Computed values

r2SCAN predicts that LaPdSn3 (space group Pmn21, orthorhombic) has an average QTAIM charge of La of 1.46 e, an average QTAIM charge of Pd of -0.95 e and an average QTAIM charge of Sn of -0.17 e.

r2SCAN gives Fe4Ni15Rh (space group P4/mmm, tetragonal) an average QTAIM charge of Fe of 0.52 e, an average QTAIM charge of Ni of -0.12 e and an average QTAIM charge of Rh of -0.32 e.

r2SCAN predicts that Y3AsS2 (space group Immm, orthorhombic) has an average QTAIM charge of Y of 1.77 e, an average QTAIM charge of As of -1.99 e and an average QTAIM charge of S of -1.66 e.

r2SCAN+rVV10 predicts that C14H16F5N3O (space group P-1) has an average QTAIM charge of C of 0.49 e, an average QTAIM charge of H of 0.04 e, an average QTAIM charge of O of -0.74 e, an average QTAIM charge of N of -1.10 e and an average QTAIM charge of F of -0.67 e.

r2SCAN+rVV10 gives K2Sr2USe6 (space group C2/m, monoclinic) an average QTAIM charge of K of 0.81 e, an average QTAIM charge of Sr of 1.50 e, an average QTAIM charge of U of 2.03 e and an average QTAIM charge of Se of -1.11 e.

r2SCAN+rVV10 gives PO2F (space group P212121, orthorhombic) an average QTAIM charge of P of 3.89 e, an average QTAIM charge of O of -1.54 e and an average QTAIM charge of F of -0.82 e.

r2SCAN+rVV10 gives Hg3ZrS2Cl6 (space group P21/c, monoclinic) an average QTAIM charge of Hg of 0.71 e, an average QTAIM charge of Zr of 2.45 e, an average QTAIM charge of S of -0.34 e and an average QTAIM charge of Cl of -0.65 e.

r2SCAN predicts that epsilon carbide (Fe3C) has an average QTAIM charge of Fe of 0.45 e and an average QTAIM charge of C of -1.36 e.